Calculated properties

Within DFT (PBEsol), W2TaMo3 (No. 10) (on the lattice of Ti2TaMo3) is found to have a density of electronic states g(E) within roughly 0.2 eV on either side of the Fermi level of 0.426 states/eV per atom, a ħω_p (directional average) of 7.312 eV and a direction-averaged resistivity scaling figure of merit (ρ0λ) of 8.127 10⁻¹⁶ Ω m².
PdCu4 (I4/m) (+0.75% uniaxial strain along [001]) was studied in HSE06 hybrid DFT, where its density of electronic states g(E) within roughly 0.2 eV on either side of the Fermi level equals 0.245 states/eV per atom, its E_strain equals 0.186 meV per atom and its uniaxial normal stress (compression negative) equals 0.515 GPa.
Within vdW-DF2, W2GeC (No. 194) (on the lattice of Nb2GeC) is found to have a density of electronic states g(E) within roughly 0.2 eV on either side of the Fermi level of 0.642 states/eV per atom.
Within AM05, Cs2BaPtO4 (I-4m2) is found to have a density of electronic states g(E) within roughly 0.2 eV on either side of the Fermi level of 1.301 states/eV per atom.